Calculated properties

formula	space group	functional	result
La2ZnCd3	P-6m2	PET-OMat-S (machine-learned potential)	V/N 26.5 Å³ per atom
As2CaLaPd2	P-3m1	PET-OMat-S (machine-learned potential)	elastic stiffness constant C44 26.60 GPa; VRH Poisson's ratio 0.340; speed of sound (longitudinal, polycrystalline) 4.063 km/s; vt (polycrystal) 2.001 km/s; elastic-constant Debye temperature TD 237.7 K